DFT results

elementary step CH3CCHCCH3* → CH3CCHCCH2* + H* on the Al-terminated (001) surface of θ-phase CuAl2 at a preadsorbed O coverage of 10.9 nm⁻², slab cell with a surface area of 1.46 nm² / r2SCAN+rVV10//rev-vdW-DF2 (remark: the same calculation in rev-vdW-DF2 missed its lab check on clean surfaces' barriers; the surface itself rearranges; the layer has a lower arrangement that the search missed; the barrier may be too high, as the path starts above the reactants' lowest state; the layer rearranges into a higher form than its reference, and a lower one may exist; may include a further rebuilding of the surface) / transition-state energy relative to the adsorbed reactant 1.76 eV
F-transfer step from adsorbed CF3C(O)O to the Rh(211) surface, CF3C(O)O* → CF2C(O)O* + F* / r2SCAN+rVV10//rev-vdW-DF2 (remark: the same calculation in rev-vdW-DF2 missed its lab check; the energy of spin polarization is rev-vdW-DF2's; the slab's lower magnetic state isn't used) / transition-state energy relative to the adsorbed reactant 1.40 eV
the reaction Mo(C6H6)2* → Mo(C6H6)* + C6H6* on Si-terminated tetragonal MoSi2(112) / r2SCAN+rVV10//rev-vdW-DF2 (remark: the same calculation in rev-vdW-DF2 missed its lab check; the path may rise further; only an estimate, as no saddle converged) / transition-state energy relative to the adsorbed reactant 2.14 eV / transition-state energy referenced to the vapour-phase reactant 1.00 eV
the reaction (Cp)* → cyclo[CCHCHCHCH]* + H* on N/Ti-terminated TiN(100) / r2SCAN+rVV10//rev-vdW-DF2 (remark: the same calculation in rev-vdW-DF2 missed its lab check) / transition-state energy relative to the adsorbed reactant 2.15 eV
H-transfer step from adsorbed CH3C(O)CC(CH2)O to the Mo(110) surface, CH3C(O)CC(CH2)O* → CH3C(O)CC(CH)O* + H* / rev-vdW-DF2 (remark: this method missed its lab check) / transition-state energy relative to the adsorbed reactant 0.84 eV
dissociation step *SiH2(CH3)2 → *SiH2CH3 + *CH3 on the (111) facet of Cu / r2SCAN+rVV10//rev-vdW-DF2 (remark: the same calculation in rev-vdW-DF2 missed its lab check; only an estimate, as no saddle converged) / transition-state energy relative to the adsorbed reactant 1.01 eV / transition-state energy referenced to the vapour-phase reactant 0.18 eV
CH2N(ads) → CH2(ads) + N(ads) on Si-terminated tetragonal WSi2(112) / optB88-vdW//rev-vdW-DF2 (remark: the same calculation in rev-vdW-DF2 missed its lab check; the surface itself rearranges) / transition-state energy relative to the adsorbed reactant 1.02 eV
the reaction Al(N(CH3)2)Cl2* → AlCl2* + N(CH3)2* on Al-terminated γ-TiAl(110) / rev-vdW-DF2 (remark: this method missed its lab check) / transition-state energy relative to the adsorbed reactant 0.92 eV / transition-state energy referenced to the vapour-phase reactant -1.53 eV
dissociation of Ru(cyclo[C(CHCH3)CHCHCHCH])* into Ru* and cyclo[C(CHCH3)CHCHCHCH]* on the Al-terminated RuAl(100) surface / RPBE//rev-vdW-DF2 (remark: DFT didn't follow the whole path; the saddle is mainly another motion than the bond's breaking) / transition-state energy relative to the adsorbed reactant 1.20 eV
surface reaction SiH2Cl* → SiH2* + Cl* on the Si-terminated MnP-type RhSi(011) surface (axes b < a < c) / r2SCAN+rVV10//rev-vdW-DF2 (remark: the same calculation in rev-vdW-DF2 missed its lab check) / transition-state energy relative to the adsorbed reactant 0.12 eV
decomposition of chemisorbed or physisorbed CH3CHCH2 to surface-bound CH3CHCH and H on Hf/N-terminated HfN(100) / optB88-vdW//rev-vdW-DF2 (remark: the same calculation in rev-vdW-DF2 missed its lab check; the program warned about an electronic state) / transition-state energy relative to the adsorbed reactant 0.99 eV / transition-state energy referenced to the vapour-phase reactant -0.13 eV
SiH3SiH2SiH2* → SiH3SiH2* + SiH2* reaction on silicon-terminated PtSi(011) (axes b < a < c) / optB88-vdW//rev-vdW-DF2 (remark: the same calculation in rev-vdW-DF2 missed its lab check) / transition-state energy relative to the adsorbed reactant 0.70 eV
the reaction CH3CHO* → CH3CO* + H* on Si-terminated IrSi(011) (axes b < a < c) / r2SCAN+rVV10//rev-vdW-DF2 (remark: the same calculation in rev-vdW-DF2 missed its lab check) / transition-state energy relative to the adsorbed reactant 0.59 eV / transition-state energy referenced to the vapour-phase reactant -1.39 eV
the reaction C2H6* → 2 CH3* on Ru(10-15) / optB88-vdW//rev-vdW-DF2 (remark: the same calculation in rev-vdW-DF2 missed its lab check) / transition-state energy relative to the adsorbed reactant 1.52 eV / transition-state energy referenced to the vapour-phase reactant 1.03 eV
cyclo[CH2CH2CH2CH2CH2CH2]* → cyclo[CH2CH2CH2CH2CH2CH]* + H* on Ir(211) / optB88-vdW//rev-vdW-DF2 (remark: the same calculation in rev-vdW-DF2 missed its lab check) / transition-state energy relative to the adsorbed reactant 0.39 eV / transition-state energy referenced to the vapour-phase reactant -0.52 eV
the reaction SiHI3* → SiHI2* + I* on Ni/Si-terminated NiSi(111) / RPBE//rev-vdW-DF2 (remark: the saddle is mainly another motion than the bond's breaking; further bonds break past the saddle; the reactant is unbound in this method, so this means little) / transition-state energy relative to the adsorbed reactant 0.19 eV
RuCl(CO)* ⟶ Ru(CO)* + Cl* dissociation on the mixed Ru/Si-terminated (110) facet of RuSi (CsCl type) / RPBE//rev-vdW-DF2 / transition-state energy relative to the adsorbed reactant 0.83 eV
decomposition of chemisorbed or physisorbed HCN to surface-bound CH and N on Al/Ni-terminated NiAl(110) / r2SCAN+rVV10//rev-vdW-DF2 (remark: the same calculation in rev-vdW-DF2 missed its lab check) / transition-state energy relative to the adsorbed reactant 1.45 eV / transition-state energy referenced to the vapour-phase reactant -0.08 eV
reaction Al(C2H5)* → Al* + C2H5* on Al-terminated Al3Ta(110) / RPBE//rev-vdW-DF2 / transition-state energy relative to the adsorbed reactant 0.57 eV
H-transfer step from adsorbed N(CH3)3 to the W(110) surface, N(CH3)3* → CH3N(CH2)CH3* + H* / r2SCAN+rVV10//rev-vdW-DF2 (remark: the same calculation in rev-vdW-DF2 missed its lab check) / transition-state energy relative to the adsorbed reactant 0.55 eV / transition-state energy referenced to the vapour-phase reactant -0.87 eV
splitting of CHOH* into CH* and OH* on the Al3Ti(110) surface with aluminum as the outermost layer / optB88-vdW//rev-vdW-DF2 (remark: the same calculation in rev-vdW-DF2 missed its lab check) / transition-state energy relative to the adsorbed reactant 0.01 eV
decomposition of chemisorbed or physisorbed CH2N to surface-bound CH2 and N on Co/Si-terminated CoSi(100) / rev-vdW-DF2 (remark: this method missed its lab check) / transition-state energy relative to the adsorbed reactant 1.42 eV
reaction Ni(dmap)* → Ni(CH3N(CH2)CH2CH(CH3)O)* + H* on Ni(111), dmap: 1-dimethylamino-2-propoxide / rev-vdW-DF2 (remark: this method missed its lab check) / transition-state energy relative to the adsorbed reactant 1.22 eV
loss of the acac ligand from Al(acac)I2* yielding AlI2* + acac* on the Al/Ir termination of IrAl(110), acac: acetylacetonate / optB88-vdW//rev-vdW-DF2 (remark: the same calculation in rev-vdW-DF2 missed its lab check; the barrier may be far too high, as the path may not begin at the reactant's lowest pose; DFT didn't follow the whole path) / transition-state energy relative to the adsorbed reactant 0.96 eV / transition-state energy referenced to the vapour-phase reactant -1.35 eV